{"compound": "orthorhombic ScInN2", "space_group": "No. 74", "method": "DFT-PBEsol", "electron effective mass [electron masses]": 0.15}
{"compound": "wurtzite MgTe", "system": "under uniaxial strain of +3% in the [1-100] direction, other dimensions fixed", "method": "r2SCAN+rVV10", "electron effective mass [electron masses]": 0.19}
{"compound": "orthorhombic W3MoS8", "space_group": "No. 25", "method": "GLLB-SC", "remark": "doubtful", "electron effective mass [electron masses]": 0.65}
{"compound": "monoclinic GeSi2N4", "space_group": "No. 11", "system": "uniaxially strained by -1% along [010]", "method": "GFN1-xTB (tight binding)", "electron effective mass [electron masses]": 0.98}
{"compound": "tetragonal Zn4SnSiO8", "space_group": "No. 82", "system": "fixed Zn4GeSiO8 cell", "method": "DFT (LDA)", "electron effective mass [electron masses]": 0.27}
{"compound": "trigonal BeZn2S2Se", "space_group": "No. 156", "method": "PBEsol+D3(BJ)", "remark": "doubtful", "electron effective mass [electron masses]": 0.19}
{"compound": "rhombohedral PbZnS2", "space_group": "No. 166", "method": "DFT-PBE", "remark": "doubtful: the gap is so narrow that the bands may be inverted", "electron effective mass [electron masses]": 0.21}
{"compound": "monoclinic In2TeSe", "space_group": "No. 8", "method": "DFT-r2SCAN", "electron effective mass [electron masses]": 0.10}
{"compound": "Mg3Zn3SSe5", "space_group": "Cm", "system": "+2.25% biaxial strain in the (001) plane, other dimensions held", "method": "DFT-PBE", "electron effective mass [electron masses]": 0.13}
{"compound": "trigonal In3GaSe4", "space_group": "No. 156", "method": "PBE+D3(BJ)", "remark": "doubtful: the gap is so narrow that the bands may be inverted", "electron effective mass [electron masses]": 0.07}
{"compound": "trigonal PbMg2SSe2", "space_group": "No. 164", "method": "DFT-PBE", "electron effective mass [electron masses]": 0.33}
{"compound": "orthorhombic Mg2ZrO4", "space_group": "No. 74", "method": "DFT-PBEsol", "electron effective mass [electron masses]": 1.13}